Computed values

HSE06+D3 predicts that CH₄N₂Te (Pnma) has a mass per unit volume of 2.526 g/cm3, an average distance from each atom to its closest neighbor of 1.188 angstrom, a cell length a of 8.219 angstrom, a cell length b of 9.114 angstrom, a unit-cell parameter c of 6.026 angstrom and a first-shell ⟨d⟩ at the Te site of 2.096 angstrom.
DFT-PBEsol predicts that FeCo₃Cd₄ (P4/mmm) has a mass per unit volume of 9.586 g/cm3, an average distance from each atom to its closest neighbor of 2.727 angstrom, a cell length a of 2.783 angstrom, a unit-cell parameter c of 15.25 angstrom and an average of the 8 shortest interatomic distances from the Cd site of 2.736 angstrom.